PET-OMat-S+D3(BJ) (machine-learned potential) run on Cd₂S₃Zn in C2, +1% equibiaxial strain in (001) finished: E_strain = 1.091 meV atom⁻¹, average in-plane normal stress (+ tensile, − compressive) = 0.756 GPa